DFT results

Y$_2$CaAs$_2$ (P4/mbm) / r²SCAN / atomic volume: 25 A^3/atom
Li2TlPS4 (I-42m) / r²SCAN / atomic volume: 22 A^3/atom
NpSe2I2 (C2/m) / r2SCAN+rVV10 / atomic volume: 36 A^3/atom
NpSrAs$_2$ (R$\bar{3}$m) / r2SCAN+rVV10 / atomic volume: 28 A^3/atom
Pt$_2$SrBaAs$_2$ (P$\bar{3}$m1) / r2SCAN+rVV10 / atomic volume: 24 A^3/atom
Fe$_9$Ta$_2$Hf (R$\bar{3}$m) / r²SCAN / atomic volume: 13 A^3/atom
Ga$_4$Rh$_3$Mn (P4/mmm) / r²SCAN / atomic volume: 14 A^3/atom
C7H10N2 (P21/c) / r2SCAN+rVV10 / atomic volume: 9 A^3/atom